Relaxed structures from a DFT study of the reaction Ir(EtCp)(chd)* → Ir(chd)* + (EtCp)* on Ir(111) precovered with 3.7 NH per nm²

They can include metastable forms and reference structures, such as a clean host or a free molecule. Learned potentials proposed many of the starting structures, and made any amorphous part.

A slab (H6Ir150N6), relaxed in rev-vdW-DF2 with the first 100 atoms held:
162
Lattice="13.643 0 0 -6.8215 11.8152 0 0 0 32.5" pbc="T T F"
Ir 1.364 0.788 6
Ir 4.093 0.788 6
Ir 6.821 0.788 6
Ir 9.55 0.788 6
Ir 12.279 0.788 6
Ir 0 3.151 6
Ir 2.729 3.151 6
Ir 5.457 3.151 6
Ir 8.186 3.151 6
Ir 10.914 3.151 6
Ir -1.364 5.514 6
Ir 1.364 5.514 6
Ir 4.093 5.514 6
Ir 6.822 5.514 6
Ir 9.55 5.514 6
Ir -2.729 7.877 6
Ir 0 7.877 6
Ir 2.729 7.877 6
Ir 5.457 7.877 6
Ir 8.186 7.877 6
Ir -4.093 10.24 6
Ir -1.364 10.24 6
Ir 1.364 10.24 6
Ir 4.093 10.24 6
Ir 6.822 10.24 6
Ir 0 0 8.228
Ir 2.729 0 8.228
Ir 5.457 0 8.228
Ir 8.186 0 8.228
Ir 10.914 0 8.228
Ir -1.364 2.363 8.228
Ir 1.364 2.363 8.228
Ir 4.093 2.363 8.228
Ir 6.822 2.363 8.228
Ir 9.55 2.363 8.228
Ir -2.729 4.726 8.228
Ir 0 4.726 8.228
Ir 2.729 4.726 8.228
Ir 5.457 4.726 8.228
Ir 8.186 4.726 8.228
Ir -4.093 7.089 8.228
Ir -1.364 7.089 8.228
Ir 1.364 7.089 8.228
Ir 4.093 7.089 8.228
Ir 6.821 7.089 8.228
Ir -5.457 9.452 8.228
Ir -2.729 9.452 8.228
Ir 0 9.452 8.228
Ir 2.729 9.452 8.228
Ir 5.457 9.452 8.228
Ir 0 1.575 10.456
Ir 2.729 1.575 10.456
Ir 5.457 1.575 10.456
Ir 8.186 1.575 10.456
Ir 10.914 1.575 10.456
Ir -1.364 3.938 10.456
Ir 1.364 3.938 10.456
Ir 4.093 3.938 10.456
Ir 6.822 3.938 10.456
Ir 9.55 3.938 10.456
Ir -2.729 6.301 10.456
Ir 0 6.301 10.456
Ir 2.729 6.301 10.456
Ir 5.457 6.301 10.456
Ir 8.186 6.301 10.456
Ir -4.093 8.665 10.456
Ir -1.364 8.665 10.456
Ir 1.364 8.665 10.456
Ir 4.093 8.665 10.456
Ir 6.821 8.665 10.456
Ir -5.457 11.027 10.456
Ir -2.729 11.027 10.456
Ir 0 11.027 10.456
Ir 2.729 11.027 10.456
Ir 5.457 11.027 10.456
Ir 1.364 0.788 12.684
Ir 4.093 0.788 12.684
Ir 6.821 0.788 12.684
Ir 9.55 0.788 12.684
Ir 12.279 0.788 12.684
Ir 0 3.151 12.684
Ir 2.729 3.151 12.684
Ir 5.457 3.151 12.684
Ir 8.186 3.151 12.684
Ir 10.914 3.151 12.684
Ir -1.364 5.514 12.684
Ir 1.364 5.514 12.684
Ir 4.093 5.514 12.684
Ir 6.822 5.514 12.684
Ir 9.55 5.514 12.684
Ir -2.729 7.877 12.684
Ir 0 7.877 12.684
Ir 2.729 7.877 12.684
Ir 5.457 7.877 12.684
Ir 8.186 7.877 12.684
Ir -4.093 10.24 12.684
Ir -1.364 10.24 12.684
Ir 1.364 10.24 12.684
Ir 4.093 10.24 12.684
Ir 6.822 10.24 12.684
Ir 0.004 0.005 14.909
Ir 2.724 0 14.912
Ir 5.453 0.01 14.902
Ir 8.188 -0.001 14.89
Ir -1.359 2.362 14.888
Ir 1.369 2.358 14.894
Ir 4.09 2.36 14.894
Ir 6.815 2.368 14.89
Ir 9.551 2.361 14.888
Ir -2.73 4.729 14.907
Ir 0.009 4.718 14.908
Ir 2.732 4.709 14.936
Ir 5.455 4.726 14.929
Ir 8.188 4.734 14.915
Ir -1.373 7.087 14.901
Ir 1.369 7.083 14.897
Ir 4.096 7.083 14.894
Ir 6.827 7.096 14.922
Ir 9.545 7.094 14.864
Ir 2.739 9.443 14.898
Ir -2.737 9.451 14.909
Ir 0 9.454 14.885
Ir 5.457 9.456 14.887
Ir 8.178 9.45 14.925
Ir 4.105 11.81 14.9
Ir 8.223 1.547 17.079
Ir 10.869 1.547 17.072
Ir -0.036 1.589 17.149
Ir 9.552 3.892 17.061
Ir -1.415 3.966 17.146
Ir 6.869 3.959 17.135
Ir 2.684 6.323 17.079
Ir 5.461 6.321 17.126
Ir 8.195 6.275 17.149
Ir -0.003 6.36 17.074
Ir -1.322 8.694 17.075
Ir 1.365 8.686 17.079
Ir -2.728 11.048 17.064
Ir -0.004 11.032 17.071
Ir 2.743 11.01 17.064
Ir -5.425 11.057 17.143
Ir 2.724 1.502 17.187
Ir 5.508 1.517 17.171
Ir -2.668 6.279 17.156
Ir -4.059 8.684 17.153
Ir 4.007 8.678 17.19
Ir 5.417 11.095 17.171
Ir 1.347 4.006 17.285
Ir 4.111 4.015 17.286
Ir 6.823 8.669 17.268
N -0.111 3.15 18.421
N 2.736 3.08 18.419
N 5.565 3.113 18.403
N -4.054 7.077 18.372
N 5.357 7.848 18.43
N 6.823 10.355 18.412
H -0.141 3.133 19.445
H 2.74 3.062 19.444
H 5.605 3.101 19.427
H -4.035 7.069 19.396
H 6.829 10.371 19.436
H 5.346 7.824 19.455
